Calculated properties

CsRbGeSe2S (space group C2/m) by r²SCAN + spin-orbit coupling => SOC-induced valence-band spin splitting 0.00 meV, linear-in-k valence-band spin-splitting parameter 0.00 eV Å, CB spin splitting 0.00 meV, conduction band spin splitting parameter α_c 0.00 eV Å
Hg3GeO2F6 (space group P-3m1, no. 164) by r²SCAN + spin-orbit coupling => SOC-induced valence-band spin splitting 0.00 meV, linear-in-k valence-band spin-splitting parameter 0.00 eV Å, CB spin splitting 0.00 meV, conduction band spin splitting parameter α_c 0.00 eV Å
LiBH2 (space group Cm) by r²SCAN + spin-orbit coupling => SOC-induced valence-band spin splitting 0.00 meV, CB spin splitting 0.00 meV
LiTlZn2O4 (space group I-42m) by r²SCAN + spin-orbit coupling => SOC-induced valence-band spin splitting 0.00 meV, CB spin splitting 0.00 meV, conduction band spin splitting parameter α_c 0.05 eV Å
C26H32Cd2N6O12 (space group P-1, no. 2) by r²SCAN + spin-orbit coupling => SOC-induced valence-band spin splitting 0.00 meV, linear-in-k valence-band spin-splitting parameter 0.00 eV Å, CB spin splitting 0.00 meV, conduction band spin splitting parameter α_c 0.00 eV Å
LuBr3 (lutetium(III) bromide) (space group R-3, no. 148) by r²SCAN + spin-orbit coupling => SOC-induced valence-band spin splitting 0.00 meV, linear-in-k valence-band spin-splitting parameter 0.00 eV Å, CB spin splitting 0.00 meV, conduction band spin splitting parameter α_c 0.00 eV Å
Sr2ScSbO6 (space group I4/m) by r²SCAN + spin-orbit coupling => SOC-induced valence-band spin splitting 0.00 meV, linear-in-k valence-band spin-splitting parameter 0.00 eV Å, CB spin splitting 0.00 meV, conduction band spin splitting parameter α_c 0.00 eV Å
CaSiN2 (calcium silicon nitride) (space group I-42d, no. 122) by r²SCAN + spin-orbit coupling => SOC-induced valence-band spin splitting 0.00 meV, CB spin splitting 1 meV
ZnSrOTe (space group Pnma, no. 62) by r²SCAN + spin-orbit coupling => SOC-induced valence-band spin splitting 0.00 meV, linear-in-k valence-band spin-splitting parameter 0.00 eV Å, CB spin splitting 0.00 meV, conduction band spin splitting parameter α_c 0.00 eV Å
Cs2WS4 (space group Pnma) by r²SCAN + spin-orbit coupling => SOC-induced valence-band spin splitting 0.00 meV, linear-in-k valence-band spin-splitting parameter 0.00 eV Å, CB spin splitting 0.00 meV, conduction band spin splitting parameter α_c 0.00 eV Å
YB5O9 (yttrium pentaborate) (space group P21/c, no. 14) by r²SCAN + spin-orbit coupling => SOC-induced valence-band spin splitting 0.00 meV, linear-in-k valence-band spin-splitting parameter 0.00 eV Å, CB spin splitting 0.00 meV, conduction band spin splitting parameter α_c 0.00 eV Å
C2H6N2O (space group P212121) by r²SCAN + spin-orbit coupling => SOC-induced valence-band spin splitting 3 meV, CB spin splitting 0.00 meV